Computed values

Formula, Space group, Functional, Remark, Heat of formation [eV atom⁻¹]
hexagonal Ta₄Mo₃, No. 191, PBEsol, -, 0.00
tetragonal Na₃BrI₂, No. 139, PET-OMAD-S (machine-learned potential), -, -1.46
trigonal W₂MoSiC₄, No. 156, LDA, doubtful: it includes the strain energy of another functional's geometry, 0.43
orthorhombic Lu₂Rh₅B₄, No. 69, r²SCAN, -, -0.76
trigonal Au₃Ag₂In₄, No. 156, r2SCAN+D3(BJ), doubtful: it includes the strain energy of another functional's geometry, -0.16
monoclinic Li₈Pb₃, No. 12, PBEsol, -, -0.36
cubic PdNi₄S₈, No. 216, r²SCAN, -, -0.39
monoclinic La₄ZrSc₃Bi₂Sb₂, No. 5, PET-OMat-S (machine-learned potential), -, -0.74